{"compound": "tetragonal NbSbP2O10", "space_group": "P4mm", "method": "r2SCAN+D3(BJ)-ATM", "mean electronic relative permittivity": 3.696, "long-wavelength refractive index (mean over directions)": 1.923, "birefringence (extraordinary less ordinary index)": 0.015}
{"compound": "MgGeP2", "space_group": "I-42d", "method": "r2SCAN+D3(BJ)", "remark": "without LO-TO splitting", "highest zone-center phonon frequency [cm-1]": 397}
{"compound": "tetragonal Ti3Si4", "space_group": "I4/mmm", "method": "hybrid DFT (HSE06)", "calculated band gap [eV]": 0.0}
{"compound": "tetragonal IrMo", "space_group": "P4/mmm", "method": "SCAN", "density of states within about 0.2 eV of the Fermi level [states/eV per atom]": 0.452, "mean Fermi velocity [10⁵ m/s]": 7.829}
{"compound": "orthorhombic AlZn2AgCa", "space_group": "Imm2", "system": "with the lattice vectors of SrAgZn2Al", "method": "DFT (r2SCAN)", "density of states within about 0.2 eV of the Fermi level [states/eV per atom]": 0.475, "Drude plasma energy (mean over directions) [eV]": 6.146, "resistivity times mean free path, ρλ (mean over directions) [10⁻¹⁶ Ω m²]": 11.37}
{"compound": "Sc2MoC2", "space_group": "C2/c", "method": "MACE-MPA-0 (machine-learned potential)", "remark": "without LO-TO splitting", "highest zone-center phonon frequency [cm-1]": 642}
{"compound": "tetragonal Au2MoTi5", "space_group": "P-4m2", "method": "PET-OMat-S (machine-learned potential)", "lowest optical phonon at the zone centre (negative if imaginary) [cm⁻¹]": 91.29}
{"compound": "monoclinic InCl2Br", "space_group": "C2/m", "system": "[010]–[001] shear strain: +3%", "method": "rVV10", "lowest optical phonon at the zone centre (negative if imaginary) [cm⁻¹]": 52.46}
{"compound": "tetragonal ZnPb3S4", "space_group": "P4/mmm", "method": "hybrid DFT (HSE06)", "formation energy [eV/atom]": -0.5}
{"compound": "Nb3B4", "space_group": "Immm", "experimental value": "resistivity = 34 μΩ cm (298 K)", "method": "DFT (r2SCAN)", "phonon-limited resistivity at 300 K [μΩ cm]": 10}
{"compound": "Cs2SrF4", "space_group": "I4/mmm", "method": "DFT (PBEsol)", "shear modulus (Hill average) [GPa]": 14.19, "Young's modulus (Hill average) [GPa]": 37.30, "elastic constant C11 [GPa]": 70.68, "elastic constant C12 [GPa]": 11.51, "elastic constant C13 [GPa]": 18.67}
{"compound": "Na2AcYS4", "space_group": "P2/m", "method": "hybrid DFT (HSE06)", "remark": "doubtful: it includes the strain energy of another functional's geometry", "formation energy [eV/atom]": -2.0}
{"compound": "NbNi6Si", "space_group": "P-6m2", "method": "DFT (LDA)", "density of states within about 0.2 eV of the Fermi level [states/eV per atom]": 0.404}
{"compound": "hexagonal AlCuNiZr", "space_group": "P-6m2", "method": "EAM (force field)", "volume [Å³/atom]": 16}
{"compound": "trigonal TiNb2SiC4", "space_group": "P3m1", "system": "ε_[11-20] = +2.4%, uniaxial", "method": "r2SCAN+SOC", "density of states within about 0.2 eV of the Fermi level [states/eV per atom]": 0.378, "energy relative to the unstrained cell [meV/atom]": 3.526, "uniaxial stress, positive in tension [GPa]": 3.220}
{"compound": "In5GaS8", "space_group": "I-4", "system": "+2% uniaxial strain along [110], other dimensions held", "method": "PET-OMAD-S (machine-learned potential)", "remark": "without LO-TO splitting", "highest zone-center phonon frequency [cm-1]": 322}
{"compound": "trigonal MoHfS3Te", "space_group": "P3m1", "method": "rVV10", "formation energy [eV/atom]": -1.0}
{"compound": "Al2TaNbO8", "space_group": "Imm2", "method": "hybrid DFT (HSE06)", "mean distance from Ta to its 6 nearest neighbours [Å]": 1.979}
{"compound": "FeMn3B2", "space_group": "Fmm2", "system": "-1% biaxial strain in the (001) plane", "method": "rMS-RPBEl", "volume [Å³/atom]": 8}
{"compound": "θ-Al2O3", "space_group": "C2/m", "system": "-1.5% uniaxial strain along [010]", "experimental value": "unstrained Al2O3 (phase not stated): electronic permittivity = 3.1, refractive index = 1.76 (at 760 nm)", "method": "BLYP", "mean electronic relative permittivity": 3.037, "long-wavelength refractive index (mean over directions)": 1.743}
{"compound": "trigonal V2ZrBaO8", "space_group": "P-3m1", "method": "DFT (PBEsol)", "elastic constant C33 [GPa]": 100.5, "elastic constant C44 [GPa]": 24.17, "Poisson's ratio (Hill average)": 0.330, "longitudinal speed of sound in a polycrystal [km/s]": 5.222, "transverse speed of sound in a polycrystal [km/s]": 2.632, "elastic Debye temperature [K]": 345.4}
{"compound": "CrB-type nickel monoboride", "system": "uniaxially strained by -4.5% along [010], zero transverse strain", "method": "DFT (r2SCAN)", "remark": "without LO-TO splitting", "highest zone-center phonon frequency [cm-1]": 842}
{"compound": "monoclinic SnSr2I6", "space_group": "C2/m", "system": "+1.5% (001) biaxial strain", "method": "DFT (LDA)", "energy relative to the unstrained cell [meV/atom]": 1.786, "mean in-plane stress, positive in tension [GPa]": 0.428}
{"compound": "trigonal Sn3HfSSe7", "space_group": "P3m1", "system": "-1.2% (0001) biaxial strain", "method": "rVV10", "remark": "without LO-TO splitting", "highest zone-center phonon frequency [cm-1]": 296}
{"compound": "rhombohedral ZnMg6O7", "space_group": "R-3m", "system": "at a pressure of 4 GPa", "method": "DFT (PBEsol)", "calculated band gap [eV]": 3.6}
{"compound": "tetradymite Te2Bi2S", "method": "rVV10", "remark": "without LO-TO splitting", "highest zone-center phonon frequency [cm-1]": 183}
{"compound": "cubic Li4HF3", "space_group": "Pm-3m", "method": "DFT (r2SCAN)", "static dielectric constant": 9}
{"compound": "trigonal Ge2S2SeTe", "space_group": "P3m1", "method": "vdW-DF3-opt2", "formation energy [eV/atom]": -0.2}
{"compound": "trigonal TiHfNS", "space_group": "P-3m1", "method": "DFT (r2SCAN)", "calculated band gap [eV]": 0.0}
{"compound": "PdSe2Br6", "space_group": "P-1", "system": "at 3 GPa", "method": "HSE06+D3", "remark": "doubtful: it relaxed to a cell whose proportions differ from the given one's by over 8%; without LO-TO splitting", "highest zone-center phonon frequency [cm-1]": 303}
{"compound": "cubic HfMgF6", "space_group": "Fm-3m", "method": "DFT (LDA)", "remark": "doubtful: it includes the strain energy of another functional's geometry", "formation energy [eV/atom]": -4.0}
{"compound": "trigonal Pt4HfSe9Te", "space_group": "P3m1", "system": "+1.6% (0001) biaxial strain", "method": "rVV10", "lowest optical phonon at the zone centre (negative if imaginary) [cm⁻¹]": 17.57}